First-principles data

RhPt5 (C2/m) (+3.6% uniaxial strain along [100], other dimensions held) was studied in optPBE-vdW, where its density of states within about 0.2 eV of the Fermi energy equals 2.102 states/eV per atom, its strain energy E_s equals 18.21 meV/atom and its uniaxial stress (tension positive) equals 9.780 GPa.